Calculations on the gas-phase dissociative electron attachment e⁻ + Ni(OH)(dmap) → Ni(dmap) + OH⁻ (dmap: 1-dimethylamino-2-propoxo) with B2GP-PLYP-D3(BJ)//ωB97X-D3(BJ) (remark: not checked against measurements; spin-contaminated; an electronic state is unsure) yield a thermochemical threshold at 0 K of 3.07 eV.

With CCSD(T)//ωB97X-D3(BJ), we obtain for the gas-phase dissociative electron attachment e⁻ + Mg(NH2)(OtBu) → Mg(NH2) + OtBu⁻ (remark: not checked against measurements) a thermochemical threshold at 0 K of 2.46 eV.